DFT results

HSE06 predicts that F on N's site next to Fe on Ga's site in wurtzite GaN (P63mc) (charge +2, spin 5/2, about Cs symmetry, nucleus: Ga with 4 N at 1.93 to 1.96 Å, 3.2 Å from the atom with the most spin, mean of 2 alike, the lower in isotropic coupling's size of 2 such) (remark: the isotropic part lacks core polarization) has a ⁶⁹Ga isotropic hyperfine coupling of 6.86 MHz and a ⁶⁹Ga anisotropic hyperfine parameter b (A∥ = a + 2b) of 1.34 MHz.